First-principles data

According to DFT (PBEsol), Sn_Ni in In1 Ni3 [Pm3̄m] (1 out of 24) has a mean distance from the doped site to its 12 nearest neighbours of 2.695 Å and a change in volume per atom of 2.522 %.
According to HSE06+D3(BJ), V_Zr (q = 0) (site 2 of 2) in Se2 Zr1 [P6₃/mmc] (Se-rich limit, 36-atom supercell) (remark: doubtful: it includes the strain energy of another functional's geometry) has a formation energy of 1.11 eV.
At the DFT (PBEsol) level, a Ca1 Ni1 P2 Pd1(100) slab [I4̄m2] (8.0 Å thick film) shows a density of states within about 0.2 eV of the Fermi level of 0.417 states/eV per atom.
At the hybrid DFT (HSE06) level, the (001) surface of CaSnF6 [Fm-3m] (4.2 Å film) shows a calculated smallest direct gap of 7.732 eV.
According to DFT-LDA, ordered Hf₁.₅Ti₁.₅Si₂ [Amm2] has a density of states within about 0.4 eV of the Fermi level of 0.715 states/eV per atom.
At the DFT-LDA level, Ag_Mg in Mg1 Na1 Sb1 [P4/nmm] (1 out of 16) (remark: doubtful: it includes the strain energy of another functional's geometry) shows a substitution energy of 0.93 eV.
At the r²SCAN+D3(BJ)-ATM level, V_Ge (q = 0) (next to 3 Mo, 5 Si and 2 W) in Ge3 Mo2 Si3 W1 [Cm] (pure-element reservoirs, 27-atom supercell) shows a formation energy of 2.55 eV.
At the r²SCAN+D3(BJ)-ATM level, P_Al (q = 0) (site 2 of 2) in Al1 In2 P3 [Pm] (pure-element reservoirs, 24-atom supercell) shows a formation energy of 3.32 eV.
According to DFT (r2SCAN), V_Pt (q = 0) (site 3 of 3) in Al1 Pt4 Si3 Sr2 [P4̄m2] (pure-element reservoirs, 30-atom supercell) has a formation energy of 2.88 eV.
At the DFT (PBEsol) level, Mg6Cd9Bi2Se13 [Cm] (middle pair) (remark: doubtful: the reference from which the result counts may be unsound) shows an interaction energy of the pair (negative for attraction) of -0.091 eV.
At the hybrid DFT (HSE06) level, a Fe5 Si1(110) slab [P4/mmm] (7.9 Å thick film) shows a work function of 4.62 eV.
At the HSEsol level, ordered CoPTe₀.₆₂₅Se₀.₃₇₅ [P1] shows a mean electron effective mass of 1.07 m_e.
At the HISS level, an Al1 H6 Nd1(112̄0) slab [R3̄m] (6.3 Å thick film) shows a net magnetic moment of 0.38 μB/atom.
At the DFT (r2SCAN) level, Au_Zn in ordered Cd₀.₇₅Zn₀.₂₅S₀.₇₅Te₀.₂₅ [P3m1] (1 out of 4) (remark: doubtful: the moment doesn't fit the electron count, so bands are partly filled on this k-mesh) shows a net spin moment of the cell of 0.555 μB and a largest spin moment on one atom of 0.105 μB.
At the DFT (r2SCAN) level, a neutral Bi vacancy in Ti6InBi [Amm2] (32-atom cell, from the pure elements) shows a formation energy of 3.76 eV.
According to PET-OMat-S (machine-learned potential), P_Al (q = 0) (next to 3 As and 1 P) in Al6 As5 P1 [C222] (pure-element reservoirs, 48-atom supercell) has a formation energy of 2.56 eV.
At the MACE-MPA-0 (machine-learned potential) level, ordered Li₃Ta₀.₅Nb₀.₅O₄ [P1̄] shows a shear modulus (Hill average) of 43.23 GPa, a Young's modulus (Hill average) of 112.9 GPa, a highest zone-centre vibration of the computed cell of 721.8 cm⁻¹, a Poisson's ratio (Hill average) of 0.306, a longitudinal speed of sound in a polycrystal of 5.718 km/s and a transverse speed of sound in a polycrystal of 3.025 km/s.
According to HISS, an Ag3 Mg4(100) slab [I4/mmm] (5.0 Å thick film) (remark: doubtful) has a density of states within about 0.2 eV of the Fermi level of 0.305 states/eV per atom.
At the DFT (r2SCAN) level, a Ba1 Ir1(101̄0) slab [P6₃/mmc] (11.3 Å thick film) (remark: doubtful: the cells may differ in a second way, such as a distortion that only some of them made, so their differences needn't come from the stated change) shows a surface energy of 0.80 J/m2.
At the SevenNet-0 (machine-learned potential) level, Bi2 Cs2 K2 Zn1 [R3̄m] shows a volume of 53.3 Å³/atom.
At the hybrid DFT (HSE06) level, a Hf1 S1(110) slab [I4₁md] (17.9 Å thick film) shows a calculated smallest direct gap of 0.508 eV.
According to hybrid DFT (HSE06), V_Ru (q = 0) in Al4 Co2 Ni1 Ru1 [P4/mmm] (pure-element reservoirs, 32-atom supercell) (remark: doubtful: it includes the strain energy of another functional's geometry) has a formation energy of 3.17 eV.
At the DFT (r2SCAN) level, Hᵢ (q = 0) in Ge1 Mg1 O8 P2 [C2/m] (pure-element reservoirs, 48-atom supercell) shows a formation energy of 2.08 eV.
According to r²SCAN+rVV10, a Mn1 O6 Sr2 Te1(100) slab [I4/m] (11.2 Å thick film) (remark: not the ground state) has an ionization energy of 5.32 eV.
At the r²SCAN+D3(BJ) level, Si_Te in Sb2 Se2 Te1 [R3m] (14.3% Si-doped) shows a lattice constant a of 4.088 Å, a lattice constant c of 29.26 Å, a mean distance from the doped site to its 3 nearest neighbours of 2.657 Å and a change in volume per atom of -2.121 %.
At the DFT (r2SCAN) level, Te substituting for P in YNiP2 [I-4m2] (1 in 18) shows a substitution energy of 1.14 eV.
At the hybrid DFT (HSE06) level, an Al6 Co2 Ni3 Ru1(100) slab [P2/m] (12.1 Å thick film) (remark: doubtful) shows a work function of 4.52 eV.
According to MN15-L, As2 Bi1 Pt2 Sb1 [P2₁] has a reflectance at 589 nm of 57.00 %, an extinction coefficient at 589 nm of 3.297, a refractive index at 193 nm of 1.403 and an extinction coefficient at 193 nm of 2.303.
According to MS0, P_O in Al1 O4 V1 [F4̄3m] (1 out of 16) has a net spin moment of the cell of 1 μB and a largest spin moment on one atom of 0.354 μB.
At the hybrid DFT (HSE06) level, B1 La2 Pd6 [R3̄m] (remark: doubtful: it includes the strain energy of another functional's geometry) shows a formation energy of -0.92 eV/atom.
At the LDA (VWN) level, Pt5 Ru1 [P4/mmm] shows a density of states within about 0.2 eV of the Fermi level of 1.416 states/eV per atom.
According to DFT (PBEsol), a Nb1 Rh1 Sb1(110) slab [F4̄3m] (10.9 Å thick film) has a work function of 4.33 eV.